DFT results

At the r²SCAN level, YAP (YAlO3) shows a magnetic moment per atom of 0.00 μB per atom.
At the HSEsol level, chalcopyrite ZnSnP2 (I-42d, no. 122) shows a magnetic moment per atom of 0.00 μB per atom.
According to GGA-PBE, CeRhSb (Pnma, no. 62) has a magnetic moment per atom of 0.00 μB per atom.
At the r²SCAN level, Ba2CuIrO6 (I4/mmm, no. 139) shows a magnetic moment per atom of 0.00 μB per atom.
According to r2SCAN+rVV10, Eu3(PO4)2 (P-3m1, no. 164) has a magnetic moment per atom of 1.62 μB per atom.
At the r²SCAN level, Zr6Fe17Ir6 (Fm-3m, no. 225) shows a magnetic moment per atom of 1.58 μB per atom.
According to r²SCAN, Na2ZnP2O7 (P42/mnm, no. 136) has a magnetic moment per atom of 0.00 μB per atom.
At the r2SCAN+rVV10 level, RbCuZnS2 (I-4m2, no. 119) shows a magnetic moment per atom of 0.00 μB per atom.
According to GGA-PBEsol, SmTlPb2 (P4/mmm, no. 123) (remark: 4f moments left out) has a magnetic moment per atom of 0.00 μB per atom.
At the r²SCAN level, NaScF4 (P1, no. 1) shows a magnetic moment per atom of 0.00 μB per atom.
According to r²SCAN, double perovskite Cs2AgAsBr6 has a magnetic moment per atom of 0.00 μB per atom.
According to r²SCAN, ScAlC (Cmcm, no. 63) has a magnetic moment per atom of 0.00 μB per atom.
According to r2SCAN+rVV10, β-SeO2 has a magnetic moment per atom of 0.00 μB per atom.
At the r²SCAN level, Cs2TlSrBr5 (C2/m, no. 12) shows a magnetic moment per atom of 0.00 μB per atom.
According to r2SCANh, Zn2AlSbN4 (I-4, no. 82) has a magnetic moment per atom of 0.00 μB per atom.
At the r2SCAN+rVV10 level, Cs4FeS2I2 (C2/m, no. 12) shows a magnetic moment per atom of 0.00 μB per atom.